First-principles data

single Ru atom adsorbed on Pd(100) / DFT-PBEsol / minimum adatom–Pd distance at the TS of the lowest-barrier hop 2.35 Å / height above the topmost atom of the clean surface at the saddle point of the lowest-barrier hop 1.69 Å / Bader charge at the transition state of the lowest-barrier hop 0.32 e / adatom local spin magnetic moment, magnitude, by Hirshfeld analysis at the saddle of the minimum-barrier hop 2.69 μ_B